Calculated properties

At the DFT-r2SCAN level, orthorhombic lanthanum disulfide shows an electron effective mass m* of 0.45 mₑ. According to DFT-r2SCAN, Cd6SnO8 (Fm-3m) has an electron effective mass m* of 0.20 mₑ. At the DFT-r2SCAN level, LiLa2TcO6 (P21/c) shows an electron effective mass m* of 3.50 mₑ. According to r2SCAN+rVV10, C16H15N3O5 (P-1) has an electron effective mass m* of 13.00 mₑ. At the DFT-r2SCAN level, SrNdAl3O7 (Cmm2) shows an electron effective mass m* of 0.50 mₑ. According to r2SCAN+rVV10, C12H22Br2 (C2/c) has an electron effective mass m* of 0.76 mₑ. At the r2SCAN+rVV10 level, Sr2SbI (R-3m) shows an electron effective mass m* of 0.39 mₑ. According to r2SCAN+rVV10, Rb3PaS4 (Cmmm) has an electron effective mass m* of 7.90 mₑ.